First-principles data

* Nb$_3$CN$_2$ in Pmmm, no. 47: r2SCAN (remark: doubtful: it includes the strain energy of another functional's geometry) total-energy difference E − E(ordered Pmmn) 5.257 meV/atom